Simulation summary

- Be2ZnTe3 [P63mc, No. 186]: hybrid DFT (HSE06) min[E_CB2(k) − E_CB1(k)] for k near the CBM (HSE06, up to 5 eV) 0.00 eV